a-InGaO (In:Ga = 1:2), 13 non-hydroxyl O atoms (those within 4 Å of the defect) at interstitial H (charge +1; as a hydroxyl; nearest metals Ga at 2.5 Å, Ga at 2.7 Å, Ga at 2.7 Å, In at 2.7 Å and Ga at 3.3 Å) by r²SCAN (remark: not checked against measurements; a learned potential made the glass; without the cell's charged background, about 0.2 eV higher per unit of positive charge) -> average initial-state O 1s core-level binding energy shift relative to the same atoms in the defect-free structure 0.11 eV
a-InGaO (In:Ga = 1:1), 13 O atoms (those within 4 Å of the defect) at an O vacancy holding one H (charge +1; as H on metal; the missing O was bonded to 3 In and 1 Ga; nearest metals Ga at 1.9 Å, In at 2.3 Å, In at 2.6 Å, In at 2.7 Å and Ga at 3.6 Å) by r²SCAN (remark: not checked against measurements; a learned potential made the glass; without the cell's charged background, about 0.2 eV higher per unit of positive charge) -> average initial-state O 1s core-level binding energy shift relative to the same atoms in the defect-free structure 0.18 eV